Calculated properties

Compound, Space group, Theory, Result
LiHC2O2, "P-1, triclinic", r²SCAN, Li-site V_zz -0.032 ×10²¹ V/m²; Li quadrupolar asymmetry parameter η_Q 0.35; modulus of the lithium nuclear quadrupole coupling e²Qq/h 0.031 MHz; position of the highest-frequency peak in the lithium NQR spectrum 0.016 MHz; H-site V_zz 2.84 ×10²¹ V/m²; H quadrupolar asymmetry parameter η_Q 0.04
SrLaSn2, "P4/mmm, tetragonal", r²SCAN, unscreened Drude ħω_p 4.83 eV; smallest principal value of unscreened ħω_p 3.31 eV; position of the lowest plasmon resonance 11.95 eV; plasmonic figure of merit −ε′/ε″ at 633 nm 0.05; solar absorptance of an opaque sample 44 %; luminous transmittance of a 10 nm thick film 29 %
ZrTe3, "Cmcm, orthorhombic", r2SCAN+rVV10, wavelength of the dip in reflectivity 480 nm; reflectivity at the dip 34 %
C7H6S4, "P21/c, monoclinic", r2SCAN+rVV10, C 2p PDOS per atom integrated over occupied states 3.1; H 1s PDOS per atom integrated over occupied states 0.7; normalized first moment of the occupied H 1s projected density of states about the VBM -5.50 eV; S 3p PDOS per atom integrated over occupied states 3.9; normalized first moment of the occupied S 3p projected density of states about the VBM -3.74 eV
TlPuO4, "P21/c, monoclinic", r²SCAN, electron effective mass at 17° from the normal to the ab plane 2.8 m_0; electron effective mass along the b axis 4.1 m_0; effective mass m_n* for electrons 17° away from the a axis 16 m_0
CrAlGe, "Fdd2, orthorhombic", r²SCAN, formation energy per atom -0.05 eV per atom
Sc3Co7B2, "R-3m, rhombohedral", r²SCAN, average Bader volume of Sc 10.5 Å³; average Bader volume of Co 13.6 Å³; average Bader volume of B 8.5 Å³
Fe6GeSi, P4/mmm, r²SCAN, shear modulus 76.6 GPa; Young's modulus 200 GPa; Poisson's ratio 0.30; ρ 7.55 g cm⁻³; bulk modulus under hydrostatic loading 170 GPa; A_U 1.6